PBEsol run on isolated Si adatom on single-layer hexagonal BN (remark: the same calculation in r2SCAN+rVV10 missed its lab check on barriers) finished: activation energy for adatom hopping along the easiest direction = 0.573 eV